{"formula": "TiTaCu", "sg": "P4/nmm", "case": "at 6 GPa", "xc": "GGA-PBEsol", "remark": "without LO-TO splitting", "ω_max(Γ) [cm^-1]": 274}
{"formula": "TiMoGeSi3", "sg": "C2, no. 5", "xc": "GGA-PBEsol", "remark": "without LO-TO splitting", "ω_max(Γ) [cm^-1]": 426}
{"formula": "Sr2Co3O5", "sg": "Immm", "xc": "GGA-PBEsol", "remark": "without LO-TO splitting", "ω_max(Γ) [cm^-1]": 598}
{"formula": "NbWGeC3", "sg": "P3m1, no. 156", "xc": "GGA-PBEsol", "remark": "without LO-TO splitting", "ω_max(Γ) [cm^-1]": 670}
{"formula": "SrNiZn2", "sg": "R3m, no. 160", "xc": "r2SCAN meta-GGA", "remark": "without LO-TO splitting", "ω_max(Γ) [cm^-1]": 230}
{"formula": "GaAl3Sb4", "sg": "Cm, no. 8", "xc": "PET-OMAD-S (machine-learned potential)", "remark": "without LO-TO splitting", "ω_max(Γ) [cm^-1]": 324}
{"formula": "Pt5InAl4", "sg": "P4/mmm, no. 123", "xc": "MACE-MPA-0 (machine-learned potential)", "remark": "without LO-TO splitting", "ω_max(Γ) [cm^-1]": 310}
{"formula": "C5P4", "sg": "R3c, no. 161", "xc": "r2SCAN+D3(BJ)", "remark": "without LO-TO splitting", "ω_max(Γ) [cm^-1]": 1557}
{"formula": "BeCd2Zn5S8", "sg": "R3m, no. 160", "xc": "r2SCAN meta-GGA", "remark": "without LO-TO splitting", "ω_max(Γ) [cm^-1]": 611}
{"formula": "Sr2CaPbTe4", "sg": "P2/m, no. 10", "case": "uniaxial strain ∥ [001]: +1%", "xc": "HSE06 hybrid DFT", "remark": "without LO-TO splitting", "ω_max(Γ) [cm^-1]": 174}
{"formula": "ZrNi2Si2", "sg": "I4/mmm", "case": "-0.75% biaxial strain in the (110) plane", "xc": "PET-OMat-S (machine-learned potential)", "remark": "without LO-TO splitting", "ω_max(Γ) [cm^-1]": 502}
{"formula": "Pt3In", "sg": "I4/mmm, no. 139", "xc": "r2SCAN meta-GGA", "remark": "without LO-TO splitting", "ω_max(Γ) [cm^-1]": 180}